DFT results

Compound, Space group, Case, Functional, Remark, Result
HfGeO4, I41/a, "+2.25% uniaxial strain along [110], other dimensions held", SevenNet-0 (machine-learned potential), without LO-TO splitting, highest zone-center phonon 706 cm-1
HgCdS2, P63mc, on the lattice of HgZnS2, DFT (LDA), -, calculated smallest direct gap 0.494 eV
PtNi3In4, R3, -, MACE-MPA-0 (machine-learned potential), without LO-TO splitting, highest zone-center phonon 184 cm-1
L12 LuAl₃, "Pm-3m, #221", -, PET-OMAD-S (machine-learned potential), -, volume 18.0 Å³/atom